| crystal | symmetry | case | method | remark | result |
|---|---|---|---|---|---|
| Mo₃CAs | No. 63 | - | N12 | - | DOS near EF (about ±0.2 eV) 0.734 states/eV per atom |
| U₂N₂Te | No. 164 | - | AM05 | - | DOS near EF (about ±0.2 eV) 1.923 states/eV per atom; spin polarization P close to the Fermi level 72.63 %; largest local spin magnetic moment μ_spin 1.780 μ_B |
| BaPt3B | P4mm | - | r²SCAN | - | DOS near EF (about ±0.2 eV) 0.428 states/eV per atom; Hill-averaged shear modulus GH 44.26 GPa; VRH-averaged elastic modulus E 120.1 GPa; c11 181.1 GPa; c12 132.6 GPa; c13 109.3 GPa |
| TiGa7 | Fm-3m | +1% biaxial strain in the (001) plane | r²SCAN | - | DOS near EF (about ±0.2 eV) 0.507 states/eV per atom; strain-induced change in total energy 1.414 meV/atom; half-trace of the in-plane stress tensor (compression negative) 1.212 GPa |
| Cu2Ni3Sn2 | C2/m | at 9 GPa | vdW-DF2 | - | DOS near EF (about ±0.2 eV) 0.586 states/eV per atom |
| Mn₃FePt₄ | No. 123 | - | LAK | not the ground state | DOS near EF (about ±0.2 eV) 0.351 states/eV per atom; spin polarization P close to the Fermi level -38.71 %; largest local spin magnetic moment μ_spin 4.092 μ_B |
| YScNb₃C₄ | No. 8 | -2.4% biaxial strain in the (001) plane | GGA-PBEsol | - | DOS near EF (about ±0.2 eV) 0.329 states/eV per atom; strain-induced change in total energy 22.90 meV/atom; half-trace of the in-plane stress tensor (compression negative) -11.96 GPa |
| Fe₃GaGe₂ | No. 191 | - | rMS-RPBEl | - | DOS near EF (about ±0.2 eV) 0.420 states/eV per atom; spin polarization P close to the Fermi level -46.30 %; largest local spin magnetic moment μ_spin 1.706 μ_B |
| Gd₂MoO₂ | No. 139 | -1% uniaxial strain along [001] | r2SCAN-L | - | DOS near EF (about ±0.2 eV) 0.334 states/eV per atom; spin polarization P close to the Fermi level -55.72 %; largest local spin magnetic moment μ_spin 6.758 μ_B |
| Mn2SnPb3 | Fmm2 | +1.2% biaxial strain in the (001) plane | GGA-PBEsol | - | DOS near EF (about ±0.2 eV) 0.823 states/eV per atom; spin polarization P close to the Fermi level -27.02 %; largest local spin magnetic moment μ_spin 3.168 μ_B; strain-induced change in total energy 2.593 meV/atom; half-trace of the in-plane stress tensor (compression negative) 1.364 GPa |
| Sc₃Co₂Al₄ | No. 174 | no spin | TPSS | - | DOS near EF (about ±0.2 eV) 0.695 states/eV per atom |
| SbGa₃N₂P₂ | No. 156 | - | WC | - | DOS near EF (about ±0.2 eV) 0.208 states/eV per atom |
| IrCu4Ag4 | I4/mmm | - | HSE06 | - | DOS near EF (about ±0.2 eV) 0.263 states/eV per atom |
| InPbSb | No. 186 | -1.5% biaxial strain in the (0001) plane | TM | - | DOS near EF (about ±0.2 eV) 0.403 states/eV per atom; strain-induced change in total energy 2.644 meV/atom; half-trace of the in-plane stress tensor (compression negative) -0.883 GPa |
| Sc₂In₂C | No. 166 | - | HSE06 | doubtful: the k-mesh, or the interpolation on it, may be too coarse | DOS near EF (about ±0.2 eV) 0.317 states/eV per atom |
| Ag2Ni | P-3m1 | on the lattice of Pt2Ni | r²SCAN | - | DOS near EF (about ±0.2 eV) 0.612 states/eV per atom; mean magnitude of the group velocity on the Fermi surface 4.886 10⁵ m/s |
| Rh₄PtSi₂ | No. 166 | - | AM05 | - | DOS near EF (about ±0.2 eV) 0.653 states/eV per atom |
| Co₄ZnAl₃ | No. 123 | on the lattice of Co4ZnGa3 | AM05 | - | DOS near EF (about ±0.2 eV) 0.340 states/eV per atom |
| Pu4SeS3 | Pm-3m | +2.4% biaxial strain in the (001) plane | SCAN+rVV10 | - | DOS near EF (about ±0.2 eV) 3.409 states/eV per atom; spin polarization P close to the Fermi level 94.43 %; largest local spin magnetic moment μ_spin 5.570 μ_B |
| Bi₃S₄ | No. 166 | -0.8% biaxial strain in the (0001) plane | r2SCAN+D3(BJ) | - | DOS near EF (about ±0.2 eV) 0.336 states/eV per atom; strain-induced change in total energy 1.218 meV/atom; half-trace of the in-plane stress tensor (compression negative) -0.749 GPa |
| Mo₂Cu₃Ni₃ | No. 187 | - | r²SCAN | - | DOS near EF (about ±0.2 eV) 1.242 states/eV per atom |
| MgGeSi₂N₄ | No. 82 | - | r2SCAN+rVV10 | - | DOS near EF (about ±0.2 eV) 0.055 states/eV per atom |
| RuMo5Cu2 | P-6m2 | on the lattice of RuCo5Cu2 | r²SCAN | - | DOS near EF (about ±0.2 eV) 0.923 states/eV per atom |
| VTaMoIr | No. 216 | - | LDA | - | DOS near EF (about ±0.2 eV) 0.984 states/eV per atom; mean magnitude of the group velocity on the Fermi surface 2.921 10⁵ m/s |